r2SCAN+rVV10//rev-vdW-DF2 run on CHCHC(C)O* → CCHC(C)O* + H* on Ru(101̄5) (remark: not checked against measurements) finished: ΔE of reaction with adsorbates at infinite separation = -0.41 eV
r2SCAN+rVV10//rev-vdW-DF2 run on MoOI₄* → MoOI₃* + I* on Mo(321) (remark: this method puts whole depositions too far uphill; a pose with a barely broken bond is lower) finished: ΔE of reaction with adsorbates at infinite separation = -1.66 eV